DFT results

[PBEsol+D3(BJ)] Tl2Al2P2SbAs in Pm, No. 6 (remark: doubtful: it includes the strain energy of another functional's geometry): energy of mixing from TlAlPAs and TlAlPSb in the P3m1 structure = 6.179 meV/atom
[GGA-PBEsol] Tl4Al4P4SbAs3 in P3m1: energy of mixing from TlAlPAs and TlAlPSb in the P3m1 structure = 5.147 meV/atom